Within r²SCAN, a-HfO<sub>2</sub>/a-InGa<sub>3</sub>Zn<sub>2</sub>O<sub>8</sub> interface with a nearby oxygen vacancy (within non-crystalline InGa<sub>3</sub>Zn<sub>2</sub>O<sub>8</sub>, 0.7 Å from interface no. 1) (remark: one site in one model; one charge is only metastable; the glass itself may hold the carrier; a nearby site is lower; a lower state of another sort isn't counted; a lower structure may be missing; the same calculation in HSE06 missed its lab check) is found to have a transition level above valence band of amorphous InGa3Zn2O8 (+2/0) of 2.12 eV.
a-Al<sub>2</sub>O<sub>3</sub>/a-InGa<sub>3</sub>Zn<sub>2</sub>O<sub>8</sub> interface with a nearby oxygen vacancy (distance to interface 2 = 1.2 Å, in a-Al<sub>2</sub>O<sub>3</sub>, Al coordination number 3) was studied in HISS (remark: one site in one model; one charge is only metastable; a nearby site is lower; a lower state of another sort isn't counted; not converged with the cell's size; a lower structure may be missing; the same calculation in HSE06 missed its lab check), where its transition level above valence band of amorphous InGa3Zn2O8 (+2/0) equals 4.96 eV.